DFT results

hydroxylated m-HfO2(001) at a bridging OH coverage of 7.6 nm⁻², Hf atom (in Cl3Hf; bonded to 3 Cl, and to 3 O of the surface) of the adsorbed product of the step O-H* + HfCl4 → O-HfCl3* + HCl, at a coverage of 0.95/nm² | r2SCAN ΔSCF on r2SCAN+rVV10 geometries (remark: its lab check passed, but had no case like this; its calibration, in a metal, may not carry over; the product may have lower forms; less sure for a transition metal in a compound) | binding energy Eb of the hafnium 4f7/2 level with respect to the vacuum level of the surface without adsorbates (calibrated to one measured line): 21.94 eV